With r2SCAN on HSE06 geometries, we obtain for a Hf_Al-Mg_Al pair in AlN (aluminum nitride) (charge +1, spin 1/2, about Cs symmetry, nucleus: N with 4 Al at 1.89 to 1.90 Å, 2.89 Å from the atom with the most spin) (remark: in a test radical the isotropic part was over 25% off the all-electron value) a ¹⁴N Fermi contact hyperfine constant of 3.93 MHz and a dipolar hyperfine coupling T of ¹⁴N (A∥ = A_iso + 2T) of 3.78 MHz. Calculations on a Mg_Ga-P_N pair in GaN (gallium(III) nitride) (charge 0, spin 1/2, about C3v symmetry, nucleus: N with 4 Ga at 1.95 to 1.96 Å, 3.26 Å from the atom with the most spin, mean of 3 alike) with PBEsol on HSE06 geometries yield a ¹⁴N Fermi contact hyperfine constant of 3.93 MHz, a dipolar hyperfine coupling T of ¹⁴N (A∥ = A_iso + 2T) of 2.48 MHz, a ¹⁴N quadrupole coupling constant e²qQ/h of 0.37 MHz and a ∫(ρ↑ − ρ↓) dV over the atom's Voronoi cell of 0.048 electrons. Calculations on Si_B in BN (boron nitride) [F-43m, no. 216] (charge 0, spin 1/2, about C3v symmetry, nucleus: N with 4 B at 1.57 Å, 4.67 Å from the atom with the most spin) with HSE06 (remark: this charge is never the stable one; the cell is far too small for this state) yield a ¹⁴N Fermi contact hyperfine constant of 13.9 MHz, a dipolar hyperfine coupling T of ¹⁴N (A∥ = A_iso + 2T) of 0.02 MHz, a ¹⁴N quadrupole coupling constant e²qQ/h of -0.04 MHz, a ∫(ρ↑ − ρ↓) dV over the atom's Voronoi cell of 0.004 electrons and a PAW-sphere s spin population of the atom of 0.004 electrons.